First-principles data

| compound | space group | system | functional | remark | energy per atom relative to the bulk crystal at 0 K (excess atoms referenced to Al metal) [eV atom⁻¹] | excess energy normalised by nominal surface area (T = 0 K, extra atoms referred to aluminum metal) [J/m^2] |
|---|---|---|---|---|---|---|
| Al2Sc | Fd-3m | isolated 0.65 nm thick (111) slab, 5 atomic planes, both surfaces ending in Al 1.64 Å above the adjacent Sc plane as cut | RPBE on rescaled r²SCAN geometries | not checked against measurements | 0.286 | 0.81 |